DFT results

1. diaspore (HAlO₂) [Pnma, no. 62], (010) surface plane, 7.1 Å thick: PBEsol E_vac − E_VBM 6.5 eV